Formula & System & Functional & Remark & Result \\
\hline
A-La2O3 & Ge substitutional on La (Ge_La), with the pure elements as reservoirs & r2SCAN with HSE06 band edges & not checked against measurements & formation energy with the Fermi level at midgap 5.23 eV; ground-state defect charge for EF − EV = Eg/2 1 e \\
amorphous multicomponent oxide with In, Ga and Zn cations in a mole ratio of 2:1:1 & In atom (bonded to 6 O; 3.58 Å from the defect) at an O vacancy (charge +2; the missing O was bonded to 1 In and 2 Ga; nearest metals In at 2.1 Å, Ga at 2.6 Å, Ga at 2.7 Å, Zn at 3.2 Å and In at 3.3 Å) & HSE06 on r2SCAN geometries & such values missed their lab check, which had only other elements; a learned potential made the glass & ¹¹⁵In quadrupole coupling C_Q (eQV_zz/h) 130 MHz \\